crystal	space group	theory	valence-band separation E_v1 − E_v2 within the VBM spin channel [eV]
monoclinic lithium strontium gadolinium selenide LiSrGdSe3	C2/m	r²SCAN+rVV10	0.13
CuAs2O6	C2/m	r2SCAN meta-GGA	0.54
V(OH)F	P212121	r²SCAN+U	0.00
orthorhombic CmWN3	Ama2	r2SCAN meta-GGA	0.01